optB88-vdW predicts that TaNbN2 [P-3m1] (+1.5% biaxial strain in the (11-20) plane) has a density of states within about 0.2 eV of the Fermi level of 0.257 states/eV per atom, an energy relative to the unstrained cell of 9.088 meV/atom and a mean in-plane stress, positive in tension of 9.006 GPa. AM05 gives Ti₂CrZn [P4/mmm] a density of states within about 0.2 eV of the Fermi level of 0.957 states/eV per atom and a mean Fermi velocity of 2.824 10⁵ m/s. HISS predicts that Ba2RuHgN [P4/mmm] has a density of states within about 0.2 eV of the Fermi level of 0.490 states/eV per atom. DFT-PBEsol predicts that VNi₂Al [P4/mmm] (+1% (001) biaxial strain) has a density of states within about 0.2 eV of the Fermi level of 0.935 states/eV per atom, a mean Fermi velocity of 3.243 10⁵ m/s, an energy relative to the unstrained cell of 1.003 meV/atom and a mean in-plane stress, positive in tension of 1.372 GPa. DFT-r2SCAN gives NiAl₄ [I4/m] (+2.4% biaxial (001) strain at constant perpendicular cell length) a density of states within about 0.2 eV of the Fermi level of 0.416 states/eV per atom, an energy relative to the unstrained cell of 12.93 meV/atom and a mean in-plane stress, positive in tension of 5.643 GPa. DFT-HSE06 gives ScIrCoSn [F4̄3m] a density of states within about 0.2 eV of the Fermi level of 0.277 states/eV per atom, a spin polarisation near the Fermi level of 49.58 % and a largest spin moment on one atom of 1.653 μB. DFT-r2SCAN predicts that Fe₂CoGe [F4̄3m] (+2% [001] uniaxial strain) has a density of states within about 0.2 eV of the Fermi level of 0.674 states/eV per atom, a mean Fermi velocity of 3.636 10⁵ m/s, a spin polarisation near the Fermi level of -39.33 %, a largest spin moment on one atom of 2.816 μB and a uniaxial stress, positive in tension of 2.097 GPa. DFT-r2SCAN predicts that WTiSi₂ [Pmn2₁] (-1.2% (010) biaxial strain) has a density of states within about 0.2 eV of the Fermi level of 0.464 states/eV per atom, an energy relative to the unstrained cell of 4.861 meV/atom and a mean in-plane stress, positive in tension of -4.168 GPa. r2SCAN+SOC predicts that Sr4Rh2Au2CN [I4/mmm] has a density of states within about 0.2 eV of the Fermi level of 0.291 states/eV per atom. PBEsol+SOC predicts that TiMoReSe₆ [P3m1] has a density of states within about 0.2 eV of the Fermi level of 0.464 states/eV per atom, a largest spin moment on one atom of 0.173 μB and a largest orbital moment on one atom, in size of 0.081 μB. DFT-PBEsol predicts that In [I4/mmm] (+2% [001] uniaxial strain) has a density of states within about 0.2 eV of the Fermi level of 0.414 states/eV per atom and a mean Fermi velocity of 15.83 10⁵ m/s. HLE17 predicts that Ti₂RuSi₂ [P4/mbm] (-0.8% [100] uniaxial strain) has a density of states within about 0.2 eV of the Fermi level of 0.650 states/eV per atom.